AlB2-type vanadium diboride, O atom occupying a B lattice site ($\mathrm{O_{B}}$), 1-in-16 replacement by GGA-PBEsol -> substitutional energy 2.16 eV
Ge3Si3N8 (Cc), B substituting for Ge (site 1 of 3), 1 in 6 by PET-OMat-S (machine-learned potential) -> substitutional energy 0.16 eV
Ge3SSeTe (Cm, #8), Bi-on-Ge substitution (next to 3 Se and 3 Te), 1-in-12 doping, with -1.5% equibiaxial strain parallel to (11-20) by PET-MAD-S 1.6 (machine-learned potential) -> substitutional energy 0.22 eV
AlScCl6 (R-3, #148), Ti-on-Al substitution, 1-in-4 replacement by PET-OMat-S (machine-learned potential) -> substitutional energy -0.46 eV
indium phosphide (I$\bar{4}$m2), Si atom occupying a P lattice site (SiP), (001)-oriented, in-plane biaxial strain of -1.5%, 1 of 16 sites doped by SevenNet-0 (machine-learned potential) -> substitutional energy 1.17 eV
N$_4$VZr$_3$ (P4/mmm), Mo atom occupying a vanadium lattice site ($\mathrm{Mo_{V}}$), 1-in-4 replacement by PET-OMat-S (machine-learned potential) -> substitutional energy 1.26 eV
C$_2$HfTa (P4/mmm), F atom occupying a C lattice site (FC) (next to 2 Hf and 4 Ta), 1-in-16 replacement by DFT-LDA (remark: doubtful: it includes the strain energy of another functional's geometry) -> substitutional energy -2.30 eV
CGe$_3$Si$_2$ (P3m1), Ga atom occupying a Si lattice site (GaSi) (next to 4 Ge), 1-in-8 replacement by GGA-PBEsol -> substitutional energy 0.19 eV
CrMg$_6$O$_8$Zn (P4/mmm), N atom occupying an O lattice site (NO) (next to 4 Mg and 2 Zn), 1-in-16 replacement by GGA-PBE (remark: doubtful: it includes the strain energy of another functional's geometry) -> substitutional energy 2.47 eV
CSeZr$_2$ (R$\bar{3}$m), Pb atom occupying a Zr lattice site (PbZr), 1-in-14 replacement by PET-OMAD-S (machine-learned potential) -> substitutional energy 4.71 eV
Al$_5$As$_6$Ga (Pmm2), S atom occupying an As lattice site (SAs) (site 3 of 4), 1-in-24 replacement by PET-OMat-S (machine-learned potential) -> substitutional energy -0.40 eV
ordered Sn$_{0.5}$Si$_{0.5}$O$_2$ (Cmmm), Zr atom occupying a Sn lattice site (ZrSn), biaxial ε$_∥$ = +2% on (001) ≡ {001}_tet, doping level 1/4 by r²SCAN (remark: doubtful: it includes the strain energy of another functional's geometry) -> substitutional energy -4.93 eV